Simulation summary

compound	symmetry	system	functional	remark	result
CdZn4MgO6	P3m1	+0.8% (0001) biaxial strain	PBE	-	energy relative to the unstrained cell 0.900 meV/atom; mean in-plane stress, positive in tension 1.409 GPa
Ga4PAs2Sb	Amm2	-1% [010] uniaxial strain	GFN1-xTB (tight binding)	-	energy relative to the unstrained cell 0.633 meV/atom; uniaxial stress, positive in tension -0.824 GPa
InY3N4	R-3m	+2.4% (0001) biaxial strain	PBE	-	energy relative to the unstrained cell 17.49 meV/atom; mean in-plane stress, positive in tension 7.858 GPa
Pt3Se4Te2	-	2D sheet, isotropic in-plane strain of +2%	PET-OMat-S (machine-learned potential)	-	energy relative to the unstrained cell 8.039 meV/atom; mean in-plane stress, positive in tension 4.309 N/m
BiKTe2	R-3m	-0.8% (0001) biaxial strain	PBE	-	energy relative to the unstrained cell 0.725 meV/atom; mean in-plane stress, positive in tension -0.385 GPa
In2PAs	P-4m2	+2.4% shear strain between [110] and [001]	GFN1-xTB (tight binding)	-	energy relative to the unstrained cell 1.129 meV/atom; shear stress 0.567 GPa
Cd2ZnS3	I-4m2	+3% uniaxial strain along [100], other dimensions held	Stillinger-Weber (force field)	-	energy relative to the unstrained cell 8.118 meV/atom; uniaxial stress, positive in tension 3.683 GPa
tetragonal ZrO2	-	+1% [110] uniaxial strain	LDA	-	energy relative to the unstrained cell 1.554 meV/atom; uniaxial stress, positive in tension 4.617 GPa
Si2C3	I-4m2	-1.2% uniaxial strain along [001]	GFN1-xTB (tight binding)	-	energy relative to the unstrained cell 1.415 meV/atom; uniaxial stress, positive in tension -3.738 GPa
Al	Fm-3m	-1% biaxial strain in the (001) plane	r2SCAN	doubtful	energy relative to the unstrained cell 2.256 meV/atom
Cu3AgNi2	Pm	biaxially strained by +2.4% in the (001) plane, cell otherwise fixed	PET-OMat-S (machine-learned potential)	-	energy relative to the unstrained cell 14.47 meV/atom; mean in-plane stress, positive in tension 7.282 GPa
Al3Ga2P2As3	Cm	biaxially strained by +3.6% in the (001) plane, cell otherwise fixed	PBE	-	energy relative to the unstrained cell 27.30 meV/atom; mean in-plane stress, positive in tension 5.079 GPa